First-principles data

Q: What does r²SCAN give for a Si dangling bond (backed by three O) with added SH near the interface of SiO2 on Si0.75Ge0.25(001) strained to Si (3.6 Å into the amorphous SiO2 from interface 2) (remark: one site in one model; its depth differs with its charge; this method missed its lab check)?
A: The S-H bond distance, charge state 0 is 1.346 Å, the harmonic S-H bond-stretching frequency, q = 0 is 2663 1/cm, the anharmonic S-H stretch wavenumber, charge state 0 is 2571 1/cm, the harmonic S–deuterium stretch wavenumber, q = 0 is 1912 1/cm and the anharmonic S-D stretching frequency, charge state 0 is 1865 1/cm.